reaction Al(dmap)* → Al* + dmap* on Al-terminated NiAl(100), dmap: 1-dimethylamino-2-propoxide; optB88-vdW//rev-vdW-DF2 (remark: this method puts whole depositions too far uphill); surface reaction energy ΔE, each adsorbate in its own cell: -0.35 eV
H2O* → OH* + H* on Ru(0001) precovered with 6.9 CH3/nm², 1.02 nm² cell; RPBE//rev-vdW-DF2 (remark: not checked against measurements); surface reaction energy ΔE, each adsorbate in its own cell: -0.14 eV
fragmentation of surface-bound SiH3N(CH3)2 into surface-bound N(CH3)2 and SiH3 on silicon-terminated TaSi2(10-12) with 11.8 predeposited silicon atoms per square nanometer, 1.53 nm² cell; optB88-vdW//rev-vdW-DF2 (remark: not checked against measurements); surface reaction energy ΔE, each adsorbate in its own cell: -0.66 eV
OH-terminated α-cristobalite SiO2(101) with 4.9 OH nm⁻² as single silanols, reaction O-Zr(NEtMe)3* + NH2 → O-Zr(NEtMe)2(NMeCHMe)* + NH3 (hydrogen abstraction by a radical; following O-H* + Zr(NEtMe)4 → O-Zr(NEtMe)3* + HNEtMe; the grafted Zr is bonded to one O and one OH of the surface), 1.63 nm² cell; rev-vdW-DF2//r2SCAN+rVV10 (remark: not checked against measurements); reaction energy from separated reactants to separated products: -0.90 eV; reaction energy ΔE at the best site sampled, with reactants and products at infinite separation: -1.11 eV; relative energy of the adsorbed product state before desorption (separated reactants = 0): -1.10 eV; volatile by-product desorption energy: 0.20 eV
the reaction COOH* → CO2* + H* on Al/Cu-terminated θ-CuAl2(101); RPBE//rev-vdW-DF2 (remark: not checked against measurements); surface reaction energy ΔE, each adsorbate in its own cell: -0.08 eV
La2O3 (0001) (hexagonal, hydroxylated, 10.0 OH/nm²), reaction O-H* + InMe3 → O-InMe2* + CH4 (first ligand exchange), 1.20 nm² cell; rev-vdW-DF2//r2SCAN+rVV10 (remark: not checked against measurements; other bonds change too); reaction energy from separated reactants to separated products: -1.72 eV; energy change from separated reactants to products still adsorbed on the surface: -1.88 eV; energy of desorption of the gaseous product: 0.16 eV
dissociation of adsorbed CNH2 into adsorbed NH2 and adsorbed carbon on the Mo/Si-terminated tetragonal MoSi2(110) surface; optB88-vdW//rev-vdW-DF2 (remark: not checked against measurements); surface reaction energy ΔE, each adsorbate in its own cell: -0.32 eV
formation of adsorbed 1,3-cyclohexadiene and H* from cyclo[CH2CH2CH2CHCHCH]* on Rh(100), chd: 1,3-cyclohexadiene; rev-vdW-DF2 (remark: not checked against measurements); surface reaction energy ΔE, each adsorbate in its own cell: -0.39 eV